DFT results

monoclinic Cr4In2Cu3Se12 [C2/m] by r²SCAN → mean Bader basin volume (Cu) 15.4 Å³, mean Bader basin volume (In) 16.1 Å³, mean Bader basin volume (Cr) 10.8 Å³, mean Bader basin volume (Se) 27.3 Å³
ErCoC [P42/mmc] by r²SCAN → states at the Fermi level per eV per atom of its element (Er 5d) 0.088, states at the Fermi level per eV per atom of its element (Co 3d) 0.59, states at the Fermi level per eV per atom of its element (C 2p) 0.092
monoclinic PuNp2Cs2Te6 [C2/m], 237Np Mössbauer resonance by r2SCAN+rVV10 → isomer shift against NpAl2 (Np) 18 mm/s
monoclinic NiMn2P3O12 [C2] by r2SCAN+U shifted to the HSE06 gap → computed onset above band gap 0.14 eV, onset of direct absorption at 10 per μm 2.35 eV, direct absorption at 589 nm 0.00 per μm, efficiency of an ideal solar cell 0.5 μm thick by direct absorption 14.9 %
triclinic C10H6CuN6O8 [P-1] by r2SCAN+rVV10 → electrons per atom (filled shells, Cu 3d) 9.2, band centre from the valence band top (filled shells, Cu 3d) -2.15 eV, electrons per atom (filled shells, C 2p) 2.4, band centre from the valence band top (filled shells, C 2p) -5.83 eV, electrons per atom (filled shells, O 2p) 4.5, band centre from the valence band top (filled shells, O 2p) -4.10 eV
monoclinic NpU2Tl3Se6 [C2/m] by r2SCAN+rVV10 shifted to the HSE06 gap → refractive index at long wavelengths 3.21, electronic permittivity 10.3, refractive index at 589 nm 2.66, birefringence at long wavelengths 0.697, birefringence at 589 nm 0.533, onset of direct absorption at 1 per μm 1.14 eV
CsK2Cu3P2 [R-3m] by HSE → computed least direct gap 1.98 eV, computed band gap with spin-orbit coupling 1.92 eV
MgSb4Se7 [P-3m1] by r2SCAN+rVV10 → gap slope with pressure -120 meV/GPa, computed gap slope with log volume 4.09 eV, computed least direct gap slope with log volume 4.09 eV, hydrostatic bulk modulus 34.0 GPa
rhombohedral Al7Au3Y [R-3c] by r²SCAN → volume 17.9 Å³/atom
orthorhombic OsSr2CsO5 [Immm] by r²SCAN → distance to the next valence band of its spin 0.06 eV
tetragonal HfCaNa2H8 [I-4] by r2SCAN shifted to the HSE06 gap → onset of direct absorption at 1 per μm 4.11 eV, computed onset above band gap 0.61 eV, onset of direct absorption at 10 per μm 4.29 eV, direct absorption at 589 nm 0.00 per μm, efficiency of an ideal solar cell 0.5 μm thick by direct absorption 0.0 %
NiPdIO6 [P42nm] by HSE → computed band gap 0.00 eV
monoclinic Cr2MnAg3Se6 [C2/m] by r²SCAN → elastic constant (C44) 10.4 GPa, elastic constant (C55) 11.3 GPa, elastic constant (C66) 34.8 GPa, elastic constant (C15) -4.8 GPa, elastic constant (C25) 5.6 GPa, elastic constant (C35) 0.5 GPa
CuMgCoO4 [Imma] by r2SCAN+U → distance to the next valence band of its spin 0.22 eV
MgPdPt14 [P4/mmm] by r²SCAN → nearest neighbours (Pt–Pt) 2.76 Å, nearest neighbours (Mg–Pt) 2.77 Å, nearest neighbours (Pd–Pt) 2.77 Å
Ba3In2 [C2/c] by r²SCAN → reflectance (450 nm) 39 %, reflectance (550 nm) 45 %, reflectance (633 nm) 48 %, reflectance (650 nm) 49 %